Simulation summary

When HBr* → Br* + H* on Al-terminated Al3Ta(110) is calculated with optB88-vdW//rev-vdW-DF2 (remark: the same calculation in rev-vdW-DF2 missed its lab check), the activation energy from the adsorbed reactant is 0.10 eV and the transition-state level on the energy profile, with the gas-phase reactant as zero is -0.24 eV.